Computed values

Compound & Symmetry & Case & Theory & Remark & Result \\
\hline
monoclinic HfO$_{2}$ & - & Ca–N complex (CaHf–NO), charge +2, spin 1/2, on the O site with 3 Hf at a mean 2.08 Å, about C1 symmetry, nucleus: O with 1 N at 1.35 Å, 2 Hf at 2.17 to 2.55 Å and 1 Ca at 2.26 Å, 1.35 Å from the atom with the most spin & PBEsol on HSE06 geometries & - & isotropic ¹⁷O hyperfine coupling a -6.41 MHz; axial ¹⁷O hyperfine coupling b (A∥ = a + 2b) -28.3 MHz; quadrupole coupling eQVzz/h of ¹⁷O -11.2 MHz; net spin on the atom (in its Voronoi cell) 0.164 electrons \\
monoclinic ZrO2 & P21/c & C on O's site next to Hf on Zr's site, charge +3, spin 1/2, on the O site with 3 Zr at a mean 2.09 Å, about C1 symmetry, nucleus: O with 3 Zr at 2.14 to 2.20 Å and 1 Hf at 2.30 Å, 2.54 Å from the atom with the most spin & DFT-HSE06 & - & isotropic ¹⁷O hyperfine coupling a -13.0 MHz; axial ¹⁷O hyperfine coupling b (A∥ = a + 2b) -3.11 MHz; quadrupole coupling eQVzz/h of ¹⁷O -1.07 MHz; field-gradient asymmetry η 0.44; net spin on the atom (in its Voronoi cell) 0.023 electrons; net s spin on the atom (in its PAW sphere) 0.002 electrons \\
alpha-Al$_{2}$O$_{3}$ & - & Al-site Pd (PdAl), charge 0, spin 1/2, about C1 symmetry, nucleus: O with 3 Al at 1.83 to 1.97 Å and 1 Pd at 1.98 Å, 1.98 Å from the atom with the most spin & r2SCAN on HSE06 geometries & in a test radical the isotropic part was over 25% off the all-electron value & isotropic ¹⁷O hyperfine coupling a -14.4 MHz; axial ¹⁷O hyperfine coupling b (A∥ = a + 2b) -3.19 MHz \\
HfZrO$_{4}$ & Pc & Hf-site Mn (MnHf), polar orthorhombic phase, Hf and Zr in alternate (001) planes, charge -2, spin 5/2, about C1 symmetry, nucleus: O with 2 Zr at 2.11 to 2.19 Å, 1 Mn at 2.17 Å and 1 Hf at 2.18 Å, 2.17 Å from the atom with the most spin & PBEsol on HSE06 geometries & - & isotropic ¹⁷O hyperfine coupling a -6.35 MHz; axial ¹⁷O hyperfine coupling b (A∥ = a + 2b) -0.97 MHz; quadrupole coupling eQVzz/h of ¹⁷O -0.86 MHz; net spin on the atom (in its Voronoi cell) 0.048 electrons \\